When an As vacancy with added O near the interface of Al2O3 on As-terminated GaAs(001) (0.7 Å into the GaAs from interface 1, the upper As-terminated (001) face of GaAs against Al2O3) is calculated with TASK (remark: one site in one model; a metastable level in HSE06; the same calculation in HSE06 missed its lab check), the Fermi level position above the GaAs VBM where the stable charge state changes between +1 and 0 is 0.61 eV and the Fermi level position above the GaAs VBM where the stable charge state changes between 0 and -1 is 0.15 eV.